First-principles data

Calculations on Sr2Si3O8 [P2_1] with HSE06 hybrid DFT yield a ΔHf of -3.06 eV per atom. With r2SCAN meta-GGA, we obtain for Pd4Ni5 [I4/mmm] a ρ of 10.49 g cm⁻³, a ΔE vs. competing phases of 31 meV atom⁻¹, an atomization energy per atom of 4.39 eV per atom and a D(EF) of 1.12 per eV per atom. With r2SCAN meta-GGA, we obtain for Ga2Zn5O8 [R3m] a mean atomic volume of 11.2 Å³ per atom. With r2SCAN meta-GGA, we obtain for Ce3Ge2Si [Cmcm] a ΔHf of -0.82 eV per atom. Calculations on K2VO(P2O7) [P4bm] with r2SCAN+U yield a theoretical specific capacity for lithium insertion of 82 mAh/g. Calculations on Ti2GeO6 [P321] with r2SCAN meta-GGA yield a bulk modulus B0 of 226 GPa. With HSE06 hybrid DFT, we obtain for TaHfSmO6 [P2_12_12_1] a mean atomic volume of 12.8 Å³ per atom. With r2SCAN+U, we obtain for FeSbO4 (iron(III) antimonate) [I4_1md] a ρ of 6.03 g cm⁻³ and a ΔE vs. competing phases of -80 meV atom⁻¹. In the lab, FeSbO4 (rutile, P42/mnm) shows a density of 6 g/cm³ (powder).